Simulation summary

| Crystal | Symmetry | Case | Theory | Remark | Result |
|---|---|---|---|---|---|
| Zn3SiGe2P6 | C2, no. 5 | - | vdW-DF-cx | - | enthalpy of formation -0.20 eV/atom |
| ScPdNiIn | F-43m, no. 216 | - | DFT-HSE06 | - | lowest zone-centre optic mode frequency (negative when imaginary) 95.77 cm⁻¹ |
| Sr2CdPbS4 | P2/m | - | DFT-r2SCAN | without LO-TO splitting | highest optical phonon frequency at Γ 269 cm⁻¹ |
| MgIn8 | I4/mmm, no. 139 | - | DFT-PBEsol | - | volume 24.9 Å³/atom |
| FeRh2In | P4/mmm | -3% uniaxial strain along [100] | DFT-HSE06 | without LO-TO splitting | highest optical phonon frequency at Γ 264 cm⁻¹ |
| BaCu2Ni | R3m, no. 160 | - | DFT-r2SCAN | - | ρph(300 K) in the ab plane 9.282 μΩ-cm; c-axis electron-phonon resistivity at 300 K 45.28 μΩ-cm; λe-ph 0.247; electron mean free path at 300 K 10.39 nm |
| ZnSnSe3 | R-3, no. 148 | - | DFT-PBEsol | - | lowest zone-centre optic mode frequency (negative when imaginary) 48.22 cm⁻¹ |
| Sr4SiGeO8 | F222, no. 22 | - | MACE-MPA-0 (machine-learned potential) | - | volume 16.2 Å³/atom |